[r2SCAN on HSE06 geometries] wurtzite GaN (space group P63mc), F on N's site next to a vacancy of Ga, charge +1, spin 1, about Cs symmetry, nucleus: Ga with 4 N at 1.93 to 1.95 Å, 1.93 Å from the atom with the most spin, mean of 2 alike (remark: the ground state is unsure; the isotropic part lacks core polarization; in a test radical the isotropic part was over 25% off the all-electron value): isotropic ⁶⁹Ga hyperfine coupling a = -51.2 MHz, axial ⁶⁹Ga hyperfine coupling b (A∥ = a + 2b) = 0.56 MHz
[r2SCAN on HSE06 geometries] ZnGaInO4 (space group P2/m), gold atom occupying a gallium lattice site, Ga and Zn ordered in rows, charge +1, spin 1/2, about Cs symmetry, nucleus: Ga with 5 O at 1.89 to 2.10 Å, 2.1 Å from the atom with the most spin (remark: the isotropic part lacks core polarization; in a test radical the isotropic part was over 25% off the all-electron value): isotropic ⁶⁹Ga hyperfine coupling a = -42.3 MHz, axial ⁶⁹Ga hyperfine coupling b (A∥ = a + 2b) = -0.57 MHz
[r2SCAN on HSE06 geometries] beta-Ga2O3 (space group C2/m), nitrogen-fluorine pair (N(O)–F(O)), charge +1, spin 1/2, on the O site with 3 Ga at a mean 1.91 Å and the O site with 3 Ga at a mean 1.87 Å, about C1 symmetry, nucleus: Ga with 3 O at 1.83 to 1.86 Å and 1 N at 1.89 Å, 1.89 Å from the atom with the most spin (remark: the isotropic part lacks core polarization; in a test radical the isotropic part was over 25% off the all-electron value): isotropic ⁶⁹Ga hyperfine coupling a = -125 MHz, axial ⁶⁹Ga hyperfine coupling b (A∥ = a + 2b) = 3.09 MHz